Simulation summary

According to r2SCAN+rVV10, Bi3AsTe3 in No. 6 has a magnetic moment of 0.00 Bohr magnetons per atom.